Calculated properties

fluorinated m-HfO$_{2}$(-111) with 18.3 F/nm², ligand transfer F* + HCOOH → HCOO* + HF, which hands HCOO to a top Hf atom (originally bonded to 5 F and 3 O), lateral cell area of 1.31 nm² / RPBE//r²SCAN+rVV10 (remark: r2SCAN+rVV10 missed its lab check on barriers; the product has a lower form; the saddle may be that of another motion; the starting site has a lower form; the surface is metastable, as it has a lower form) / max_(i<j) (E$_{j}$ − E$_{i}$) along the reaction path, including desorption 1.63 eV
inward diffusion of C at the Ir(100) surface, 1.7 C atoms/nm², from its most stable site up to 2.15 Å deep to that 2.15 to 4.3 Å deep / rev-vdW-DF2 (remark: the real surface reconstructs, unlike this one) / E$_{a}$ (overall, without ZPE) 1.78 eV / change in the energy barrier on including zero-point energy 0.01 eV / preexponential factor A at 300 °C 5.5e+12 s⁻¹
OH-covered a-SiO$_{2}$ with 4.1 OH sites per nm², reaction O-H* + SiH(NMe2)3 → O-Si(NMe2)3* + H2 (first ligand exchange), periodic cell with a 1.45 nm² cross section / RPBE//r²SCAN+rVV10 (remark: r2SCAN+rVV10 missed its lab check on barriers; includes a rearrangement after desorption; one patch of a glass that a learned potential made) / effective activation barrier E$_{eff}$ (maximum height of any state above any preceding state, desorption included) 1.98 eV
Ti(0001) with a terrace F density of 7.6 per nm², etch step *TiF + *F → TiF2(g) (the Ti is an adatom, and takes F from the terrace), lateral cell area of 1.19 nm² / r²SCAN+rVV10 (remark: not checked against measurements; its electronic state is in doubt; r2SCAN+rVV10's magnetism here may be an artefact; the initial surface has a lower form; the open-shell product is less sure) / max_(i<j) (E$_{j}$ − E$_{i}$) along the reaction path, including desorption 4.26 eV